Computed values

Mg3HgS4 [P-43m] by DFT (r2SCAN) → isochoric specific heat at 298 K 0.443 J/(g K)